Calculated properties

According to PBE0-1/3, Zn2SnGeP4 [I-4] has a theoretical maximum bandgap in the neighbourhood of the Fermi energy of 3.114 eV and a theoretical energy gap between occupied and unoccupied states of 3.114 eV.